* monoclinic MnPS3 [No. 12], 2D sheet, 2 layers: r²SCAN+rVV10 (remark: not the ground state) calculated band gap 0.82 eV; vs measured: bulk MnPS3 (monoclinic, C2/m): band gap = 3.0 eV